Simulation summary

Compound	Case	Theory	Remark	Stable charge state for E_F from E_V to E_C in GaN [e]
Si dangling bond with N_3 back-bonding and an added H, near the Si₃N₄/GaN interface on the polar faces	5.1 Å into the amorphous Si3N4 from interface 2, the N face, (000-1), of GaN against Si3N4	HISS	one site in one model; shallow levels aren't counted; a lower structure may be missing; a form with H as a separate proton is probably lower	0.00
Ga_Si near the SiO₂/GaN polar-face interfaces	3.8 Å into the amorphous SiO2 from interface 2, the N face, (000-1), of GaN against SiO2, at a site bonded to 4 O	TASK	one site in one model; shallow levels aren't counted	-1
V_N carrying 2 extra F atoms near the Al₂O₃/GaN(0001) heterointerface	0.9 Å into the GaN from interface 2, the N face, (000-1), of GaN against Al2O3	r²SCAN	one site in one model; shallow levels aren't counted; includes a wider rearrangement of the stack; its depth differs with its charge	1